## TiGeTe$_{4}$ in P2$_{1}$2$_{1}$2
MACE-MPA-0 (machine-learned potential) results
Hill-averaged shear modulus G$_{H}$: 13.82 GPa
Hill-averaged Young's modulus: 37.10 GPa
max. Γ phonon freq. (computed cell): 173.6 1/cm
Poisson's ratio (Voigt–Reuss–Hill average): 0.342
longitudinal wave speed c$_{L}$ in a polycrystal: 3.079 km/s
transverse sound velocity v$_{t}$ of the polycrystalline aggregate: 1.508 km/s